First-principles data

With DFT-r2SCAN, we obtain for Pt4Ni3V2 (C2/m) a hyperbolic window width of 0.00 eV and an interband ε_2 averaged over 800–2500 nm of 58.

With DFT-r2SCAN, we obtain for WGaNaO5 (C2/c) an electron density-of-states effective mass of 1.1 mₑ, a N_c at 300 K of 2.9e+19 cm^-3, a ΔE to next CB of 0.19 eV, a hole effective mass of 4.0 mₑ, a m*_DOS,h of 4.5 mₑ and a valence band effective density of states N_v at 300 K of 2.4e+20 cm^-3.

Calculations on Ca3LiSi2N5 (C2/c) with DFT-r2SCAN yield a stiffness matrix element C46 of 6.8 GPa.

With DFT-r2SCAN, we obtain for ZnTiHf2N (P4/mmm) a Bader partial charge averaged over Hf sites of 1.23 e, a Bader partial charge averaged over Ti sites of 1.06 e, a Bader partial charge averaged over Zn sites of -1.38 e and a Bader partial charge averaged over N sites of -2.15 e.

With DFT-HSE06, we obtain for C11H12N4 (C2/c) a calculated E_g of 4.6 eV.

Calculations on Mn2ZrBC (Cmcm) with DFT-r2SCAN yield a bulk modulus B_0 of 191 GPa.

With r²SCAN+rVV10, we obtain for TiRbCsSe2S (C2/m) a mean energy of the filled selenium 4p states measured from the valence band edge of -1.34 eV, a 3p orbital population per S atom (occupied states) of 4.9 and a mean energy of the filled sulfur 3p states measured from the valence band edge of -1.33 eV.

Calculations on RhCrSrP2 (I-4m2) with DFT-r2SCAN yield a V_zz(Sr) of -3.05 ×10²¹ V/m², an asymmetry parameter of the electric field gradient at Sr of 0.00, an absolute value of eQV_zz/h at the strontium nucleus of 22.5 MHz, a highest Sr NQR frequency of 3.75 MHz, a V_zz(Cr) of 1.99 ×10²¹ V/m² and an asymmetry parameter of the electric field gradient at Cr of 0.00.

Calculations on Fe2Ca3Ge3O12 (Ia-3d) with r²SCAN+U yield an absolute value of eQV_zz/h at the oxygen nucleus of 5.99 MHz and a highest O NQR frequency of 1.76 MHz.

With DFT-r2SCAN, we obtain for Al3HfSc2 (Imma) a volume of 19 A^3/atom.

With DFT-r2SCAN, we obtain for V3MnIr4 (Cmmm) a DOS at E_F with SOC of 0.65 per eV per atom and a binding energy per atom relative to free atoms (SOC included) of 5.88 eV atom⁻¹.

Calculations on Ni8Sc3La (P3m1) with DFT-r2SCAN yield an average QTAIM atomic volume of La of 19.3 Å^3, an average QTAIM atomic volume of Sc of 10.9 Å^3 and an average QTAIM atomic volume of Ni of 14.8 Å^3.

Calculations on SnCaRb2Br6 (P21/c) with r²SCAN+rVV10 yield a ΔH_f of -1.8 eV atom⁻¹.

Calculations on YSnSi (Cmcm) with DFT-r2SCAN yield a ΔH_f of -0.6 eV atom⁻¹.

Calculations on CoScSi3 (Cmmm) with DFT-r2SCAN yield a σ_abs/V for a small spherical nanoparticle in water at λ = 400–700 nm of 11 μm²/μm³ and a σ_abs/V for a small spherical nanoparticle in water at λ = 700–1350 nm of 7.4 μm²/μm³.

Calculations on NaSb2 (C2/m) with DFT-HSE06 yield a calculated smallest valence-to-conduction band separation at the same k-point of 0.68 eV, a calculated band gap including spin-orbit coupling of 0.27 eV and a calculated direct gap E_g,dir with spin-orbit coupling included of 0.63 eV.